1. Cu2ZrPd (P4/mmm): PBEsol (remark: doubtful: the cell and its end members may not have kept one structure) ΔH_mix relative to CuZr (Pm-3m) and CuPd (Pm-3m) -18.46 meV atom⁻¹
2. VMo2NbO8 (Pmmm), Bi substituting for Mo (site 1 of 2), 25% Bi: PBEsol (remark: doubtful) cell spin magnetic moment 5.31 μ_B, maximum site-projected spin moment 1.371 μ_B
3. monoclinic Cd2O8SSe (No. 6): PBE formation energy from the elements -1.10 eV per atom
4. orthorhombic CoMnNi2 (No. 47): MEAM (force field) (remark: not the ground state) mean atomic volume 11.3 Å3/atom
5. (0 0 1)-oriented orthorhombic ordered Sn0.25Si0.75 surface (No. 63), 4.0 Å film with H-terminated surfaces: LDA electron affinity 3.20 eV
6. monoclinic PtS4Sn (No. 10): LDA CBM effective mass 0.45 mₑ
7. monoclinic Pt3SSe4Te (No. 8): r2SCAN+D3(BJ) density of states within about 0.4 eV of the Fermi energy 0.202 states/eV per atom
8. (0 0 1)-oriented B1 hafnium(III) nitride surface, t_film = 9.1 Å: PBE workfunction 2.29 eV; vs experiment: HfN (Fm-3m): work function 3.7 eV
9. rhombohedral chromium orthoborate (No. 167), hydrogen replacing oxygen (H_O), substituted fraction x = 1/24: PBEsol calculated maximum bandgap in the neighbourhood of the Fermi energy 0.629 eV, calculated energy gap between occupied and unoccupied states 0.075 eV
10. (10-10)-oriented rhombohedral C2TaV surface (No. 166), t_film = 5.3 Å: LDA workfunction 4.61 eV
11. monoclinic BiBr2Cd2O4Y (No. 6): r2SCAN (remark: doubtful: it includes the strain energy of another functional's geometry) formation energy from the elements -1.87 eV per atom
12. columbium carbide, film with its surfaces parallel to the (001) planes, about 11 Å thick, with titanium in place of the outermost niobium: WC density of states within about 0.2 eV of the Fermi energy 0.424 states/eV per atom